Computed values

Calculations on LaAuBi in R-3m with r2SCAN+rVV10 yield a number of electrons in occupied 6s states per Bi atom of 1.7, a barycentre of the filled part of the Bi 6s band referenced to the Fermi energy of -11.14 eV, a number of electrons in occupied 6p states per Bi atom of 3.6 and a barycentre of the filled part of the Bi 6p band referenced to the Fermi energy of -2.59 eV.